Computed values

r2SCAN meta-GGA gives CuAu-I ordered In₀.₅Ga₀.₅As (P4̄m2, No. 115) a lattice thermal conductivity in its best direction at 300 K by the Boltzmann equation in r2SCAN of 22.16 W/(m K). r2SCAN meta-GGA gives Li2InAlTe4 (I-4) a density of 4.36 g/cm³, an energy above competing phases of -1 meV/atom and a cohesive energy of 3.10 eV/atom. r2SCAN meta-GGA predicts that ordered Mg₀.₂Zn₀.₈S (I4̄, No. 82) has a volume of 20.2 Å³ per atom. Meep, on r2SCAN+rVV10 gives Y₃Te₂S (P3̄m1, No. 164) a wire-grid extinction ratio at 193 nm of 24.8 dB and a wire-grid transmittance at 193 nm of 29 %. r2SCAN+U+rVV10, with HSE06's ε∞ predicts that YMoO₃ (Pnma, No. 62) has a static dielectric constant of 18.1. r2SCAN meta-GGA predicts that Ru₂SiB₂ (I4/mmm, No. 139) has a density of 8.10 g/cm³, an energy above competing phases of -7 meV/atom, a cohesive energy of 6.39 eV/atom and a states at Fermi level of 0.17 per eV per atom. r2SCAN meta-GGA gives C14 Laves phase NbFe₂ (P6₃/mmc, No. 194) a magnetic moment of 1.48 μB per atom. r2SCAN meta-GGA gives Ba8Nb7O24 (P3m1) a volume of 14.5 Å³ per atom. r2SCAN+rVV10 gives NiAs-type TiAs a formation energy of -1.08 eV per atom. a search for other structures (r2SCAN, from learned potentials' guesses) predicts that Nb2CuAl3 (R-3m) has a height above the crystal of the lowest other structure that a search finds of -9 meV per atom. r2SCAN meta-GGA predicts that K₂SnBi(101̄) surface (P2₁/m, No. 11) has an ionization energy of 1.68 eV. r2SCAN+U predicts that PdV₂O₆ (C2/c, No. 15) has a volume of 13.9 Å³ per atom.